{"compound": "reaction CH3C(CH2)C(CH3)CH3* → dmbd* + H* on Ru(10-11)", "system": "dmbd: 2,3-dimethylbutadiene", "method": "rev-vdW-DF2", "remark": "not checked against measurements", "reaction energy (each species adsorbed separately) [eV]": -0.69}
{"compound": "the reaction MoO2F* → MoO2* + F* on Mo(111)", "method": "r²SCAN+rVV10//rev-vdW-DF2", "remark": "this method puts whole depositions too far uphill", "reaction energy (each species adsorbed separately) [eV]": 0.37}